Simulation summary

BiNbO4 in P2/c
functional: DD-r2SCANH with spin-orbit coupling
excess of the smallest direct bandgap over the fundamental bandgap at the DD-r2SCANH level: 0.02 eV

Li1 Na1 O2 Zn1 in C2/m
functional: DD-r2SCANH with spin-orbit coupling
excess of the smallest direct bandgap over the fundamental bandgap at the DD-r2SCANH level: 0.00 eV

BeGeO3 in C2/m
functional: DD-r2SCANH with spin-orbit coupling
excess of the smallest direct bandgap over the fundamental bandgap at the DD-r2SCANH level: 0.00 eV

Au3ScCl6 in R-3
functional: DD-r2SCANH with spin-orbit coupling
excess of the smallest direct bandgap over the fundamental bandgap at the DD-r2SCANH level: 0.10 eV

Br6 Cs2 Li1 Rh1 in P-3m1
functional: DD-r2SCANH with spin-orbit coupling
excess of the smallest direct bandgap over the fundamental bandgap at the DD-r2SCANH level: 0.02 eV

gallium antimonate in I4₁md
functional: DD-r2SCANH with spin-orbit coupling
excess of the smallest direct bandgap over the fundamental bandgap at the DD-r2SCANH level: 0.00 eV

NaSi2P3 in Cmc21
functional: DD-r2SCANH
excess of the smallest direct bandgap over the fundamental bandgap at the DD-r2SCANH level: 0.06 eV

As1 O2 S4 Sb3 in P1
functional: DD-r2SCANH with spin-orbit coupling
excess of the smallest direct bandgap over the fundamental bandgap at the DD-r2SCANH level: 0.00 eV

Ga1 Hf2 N5 Sr2 in P3m1
functional: DD-r2SCANH with spin-orbit coupling
excess of the smallest direct bandgap over the fundamental bandgap at the DD-r2SCANH level: 0.72 eV

Na2 Se4 Sn1 Sr1 in Fmm2
functional: DD-r2SCANH with spin-orbit coupling
excess of the smallest direct bandgap over the fundamental bandgap at the DD-r2SCANH level: 0.25 eV

Cu1 Lu1 Sr1 Te3 in Cmcm
functional: DD-r2SCANH with spin-orbit coupling
excess of the smallest direct bandgap over the fundamental bandgap at the DD-r2SCANH level: 0.31 eV

F5 H3 Sr1 in P1
functional: DD-r2SCANH with spin-orbit coupling
excess of the smallest direct bandgap over the fundamental bandgap at the DD-r2SCANH level: 0.00 eV

cesium calcium bromide in Pnma
functional: DD-r2SCANH with spin-orbit coupling
excess of the smallest direct bandgap over the fundamental bandgap at the DD-r2SCANH level: 0.00 eV

O6 Sc2 W1 in P321
functional: DD-r2SCANH with spin-orbit coupling
excess of the smallest direct bandgap over the fundamental bandgap at the DD-r2SCANH level: 0.11 eV

Ba1 Na2 S4 Sn1 in I-42m
functional: DD-r2SCANH with spin-orbit coupling
excess of the smallest direct bandgap over the fundamental bandgap at the DD-r2SCANH level: 0.00 eV

LiSrAs in Pnma
functional: DD-r2SCANH with spin-orbit coupling
excess of the smallest direct bandgap over the fundamental bandgap at the DD-r2SCANH level: 0.00 eV

CsHTe·H₂O in P1
functional: DD-r2SCANH with spin-orbit coupling
excess of the smallest direct bandgap over the fundamental bandgap at the DD-r2SCANH level: 0.02 eV

As2S3 in P21
functional: DD-r2SCANH with spin-orbit coupling
excess of the smallest direct bandgap over the fundamental bandgap at the DD-r2SCANH level: 0.00 eV

F1 Mo1 O4 Rb3 in R3m
functional: DD-r2SCANH with spin-orbit coupling
excess of the smallest direct bandgap over the fundamental bandgap at the DD-r2SCANH level: 0.00 eV

Ag2 Mg1 Se2 in P-3m1
functional: DD-r2SCANH with spin-orbit coupling
excess of the smallest direct bandgap over the fundamental bandgap at the DD-r2SCANH level: 0.15 eV

Al1 O3 Rh1 in P6₃/mmc
functional: DD-r2SCANH with spin-orbit coupling
excess of the smallest direct bandgap over the fundamental bandgap at the DD-r2SCANH level: 0.01 eV

MgSbSe2I in C2/m
functional: DD-r2SCANH with spin-orbit coupling
excess of the smallest direct bandgap over the fundamental bandgap at the DD-r2SCANH level: 0.00 eV

Al1 C1 O1 Sc1 in R-3m
functional: DD-r2SCANH
excess of the smallest direct bandgap over the fundamental bandgap at the DD-r2SCANH level: 1.05 eV

Br1 Cl1 Zn1 in Pna2₁
functional: DD-r2SCANH with spin-orbit coupling
excess of the smallest direct bandgap over the fundamental bandgap at the DD-r2SCANH level: 0.00 eV